Computed values

1. Br-modified Ge(100) (6.3 Br atoms/nm² added to the clean p(2×2) buckled-dimer surface), recoil ejection of GeBr from the surface, COM kick to GeBr along the outward normal, E_recoil = 7.012 eV, 3 Ge-Ge bonds to slab, group's Ge at depth 2.18 Å from topmost atom, A_cell = 1.28 nm², T = 0 K, one run: r²SCAN molecular dynamics normal kinetic energy of GeBr at 190.74 fs 1.02 eV, normal kinetic energy of GeBr at 240.33 fs 0.77 eV, normal kinetic energy of GeBr at 295.15 fs 0.64 eV